First-principles data

Formula & Space group & Case & Theory & Remark & Result \\
\hline
Cu$_{2}$FeInSe$_{4}$ & I$\bar{4}$2m, tetragonal & cadmium-on-copper substitution, 1/8 substitution & r2SCAN & - & DOS within ~0.4 eV of E$_{F}$ 0.344 states/eV per atom; spin polarisation in the vicinity of the Fermi level -20.13 %; net magnetic moment of the simulation cell (spin only) 17.53 μB; largest atomic spin magnetic moment 3.548 μB \\
ordered ZrSe$_{1.5}$Te$_{0.5}$ & C2/m, monoclinic & neutral tellurium vacancy defect, 36-atom supercell, referenced to the pure elements & LDA & doubtful: it includes the strain energy of another functional's geometry & formation energy 2.15 eV \\
CHfN$_{2}$Nb$_{3}$ & C2, monoclinic & molybdenum-on-niobium substitution (site 3 of 3), 1/15 substitution & r2SCAN & - & substitutional energy 1.04 eV \\
AuLi$_{7}$N$_{2}$ & Cmmm, orthorhombic & silicon-on-nitrogen substitution, 1/12 substitution & SevenNet-0 (machine-learned potential) & - & substitutional energy 1.17 eV \\
ordered In$_{0.75}$Al$_{0.125}$Ga$_{0.125}$As$_{0.75}$P$_{0.25}$ & I4/mmm, tetragonal & - & r2SCAN & - & volume 21.4 Å³ per atom \\
B2 AlIr & - & lead-on-iridium substitution, 1/16 substitution & PBEsol & - & substitutional energy 5.63 eV \\
InIr & C2/m, monoclinic & - & PET-MAD-S 1.6 (machine-learned potential) & - & volume 18.3 Å³ per atom \\
ordered Mg$_{0.5}$Cd$_{0.5}$I$_{2}$ & P2/m, monoclinic & - & TASK & - & computed minimum direct band gap 3.409 eV \\
SrPd2Al & Pmmn & (010) surface, 13.7 Å film & vdW-DF & - & E$_{vac}$ − E$_{F}$ 3.30 eV \\
Hf$_{3}$In$_{4}$ & P4/mbm, tetragonal & (100) facet, 15.2 Å thick film & PBEsol & - & DOS within ~0.2 eV of E$_{F}$ 1.032 states/eV per atom \\
CoMoRhTa & Fmmm, orthorhombic & - & PBEsol & - & bulk modulus 268 GPa \\
BaCd$_{2}$K$_{2}$Te$_{4}$ & C2/m, monoclinic & (010) facet, 4.6 Å thick film & PBEsol & - & IP 4.56 eV \\
CoCr$_{8}$ & C2/m, monoclinic & - & BEEF-vdW & - & DOS within ~0.4 eV of E$_{F}$ 1.028 states/eV per atom; spin polarisation in the vicinity of the Fermi level 9.56 %; largest atomic spin magnetic moment 1.368 μB \\
CaIr$_{2}$Si & I4$_{1}$/amd, tetragonal & neutral calcium vacancy defect, calculated in a cell of 32 atoms & PBEsol & - & DOS within ~0.4 eV of E$_{F}$ 0.479 states/eV per atom \\
IrS$_{4}$Sn & C2/m, monoclinic & - & rVV10 & - & bulk modulus 48 GPa \\
ZrRhIn & Amm2 & - & PBEsol & - & DOS within ~0.4 eV of E$_{F}$ 0.730 states/eV per atom \\
Ti$_{3}$W$_{4}$ & R$\bar{3}$m, rhombohedral & (0001) facet, 6.3 Å thick film & r2SCAN+SOC & - & E$_{surf}$ 3.50 J m⁻² \\
Cu2Al3 & P-3m1 & Li substituting for Cu, 1 in 12 & OFR2 & - & DOS within ~0.4 eV of E$_{F}$ 0.270 states/eV per atom \\
Au14AgAl & P4/mmm & neutral Al-on-Au antisite (site 3 of 5), 32-atom cell, from the pure elements & MS2 & doubtful: it includes the strain energy of another functional's geometry & formation energy -0.90 eV \\
Co$_{2}$Lu$_{4}$Mg$_{3}$ & P2/m, monoclinic & - & HSE06 & - & formation energy -0.03 eV atom⁻¹ \\
Fe5Sn & P-3m1 & - & r2SCAN & - & DOS within ~0.4 eV of E$_{F}$ 0.528 states/eV per atom; spin polarisation in the vicinity of the Fermi level -33.92 %; largest atomic spin magnetic moment 2.720 μB \\
ordered Hf$_{0.25}$Zr$_{0.5}$Ti$_{0.25}$N & P4mm, tetragonal & (110) facet, 6.7 Å thick film & HSE06 & doubtful & DOS within ~0.2 eV of E$_{F}$ 0.302 states/eV per atom \\
AgCuO$_{4}$Ru & Imma, orthorhombic & - & PBEsol+DMFT & - & maximum dynamically screened moment of a d shell in the paramagnetic state 2.294 μB; largest equal-time local magnetic moment of any d shell 2.621 μB \\
AuC$_{2}$Hf$_{4}$Zn & P$\bar{6}$m2, hexagonal & neutral zinc-on-hafnium antisite (site 1 of 2), calculated in a cell of 32 atoms & r2SCAN & - & DOS within ~0.4 eV of E$_{F}$ 0.547 states/eV per atom \\
AlHfPd$_{6}$ & P4/mmm, tetragonal & tantalum-on-hafnium substitution, 1/4 substitution & r2SCAN & - & substitutional energy 1.29 eV \\
β-strontium orthosilicate & - & beryllium-on-silicon substitution, 1/4 substitution & r2SCAN+D3(BJ)-ATM & - & net magnetic moment of the simulation cell (spin only) 2 μB; largest atomic spin magnetic moment 0.516 μB \\
Pt$_{3}$V$_{2}$ & I4/mmm, tetragonal & (110) facet, 3.8 Å thick film & r2SCAN+SOC & doubtful & DOS within ~0.2 eV of E$_{F}$ 1.213 states/eV per atom \\
O$_{6}$Ru$_{2}$Zn & P4$_{2}$/mnm, tetragonal & molybdenum-on-ruthenium substitution, 1/8 substitution & HSE06 & doubtful: it includes the strain energy of another functional's geometry & substitutional energy -4.61 eV \\
In3AlAs4 & I-42m & neutral In vacancy (site 1 of 2), 40-atom cell, from the pure elements & PBEsol & doubtful & formation energy 3.43 eV \\
LaO$_{3}$ & Cmcm, orthorhombic & (001) facet, 4.2 Å thick film & r2SCAN & - & mean nearest-neighbour distance 1.803 Å; film thickness t from the outermost nuclear positions 2.039 Å; shortest nearest-neighbor distance 1.313 Å \\
S$_{4}$Se$_{2}$TiZr$_{2}$ & Cm, monoclinic & neutral sulfur vacancy defect (site 4 of 4), calculated in a cell of 36 atoms & r2SCAN+D3(BJ) & doubtful & net magnetic moment of the simulation cell (spin only) 2 μB; largest atomic spin magnetic moment 0.537 μB \\
Al$_{3}$Ni$_{2}$Ru$_{2}$Ti & Cm, monoclinic & - & r2SCAN+rVV10+SOC & - & DOS within ~0.4 eV of E$_{F}$ 0.426 states/eV per atom \\